Calculated properties

(112̄0) Co₂NbScSb₂ surface (R3m), 8.3 Å film / PBE / ionization energy 4.07 eV
BiSbSe₃, two-dimensional crystal / PBEsol / electron affinity 5.03 eV
As4P3I3, sheet / PBE / ΔEf 0.01 eV atom⁻¹
(010) Au₂K₂GeSe₄ surface (Fddd), 14.0 Å film / LDA / ionization energy 5.31 eV
Pt3Au2Ag (Amm2) / PBEsol / a-axis length 4.762 Å / b lattice parameter 2.772 Å / unit cell dimension c 14.43 Å / volumetric mass density 18.95 g/cm³ / average nearest-neighbor distance 2.767 Å / minimum nearest-neighbour distance 2.764 Å
(010) InCuTe₂ surface (C2/m), 6.2 Å film / PBE / surface energy σ 0.32 J/m2
6H-Ta₂Ba₄O₉ (P6₃/m), Mo at the Ta position, 1 in 4 / LDA+U / M_tot per cell 0.998 μ_B / largest on-site spin moment 0.777 μ_B
Co₂CaAs₂ (I4/mmm), Cu at the Co position, 10% Cu / LDA / density of states N(E) averaged over approximately EF ± 0.4 eV 0.727 states/eV per atom / spin polarisation near the Fermi level -4.28 % / M_tot per cell 4.89 μ_B / largest on-site spin moment 0.562 μ_B